HSE06+BSE run on Ba2ZnO2Cl2 [C2/m, No. 12] finished: binding energy of the lowest direct exciton = 1.122 eV, energy of the lowest bright exciton = 5.103 eV, refractive index at 589 nm with excitons = 1.979
HSE06+BSE run on fergusonite yttrium niobate [C2/c, No. 15] finished: binding energy of the lowest direct exciton = 0.880 eV, energy of the lowest bright exciton = 4.849 eV, refractive index at 589 nm with excitons = 2.214
HSE06+BSE run on RbHS (rubidium hydrosulfide) [R3m, No. 160] finished: binding energy of the lowest direct exciton = 0.774 eV, energy of the lowest bright exciton = 3.442 eV, refractive index at 589 nm with excitons = 1.900
G0W0+BSE run on CaSnSeO6 [P312, No. 149] finished: binding energy of the lowest direct exciton = 1.333 eV, energy of the lowest bright exciton = 4.208 eV, refractive index at 589 nm with excitons = 1.886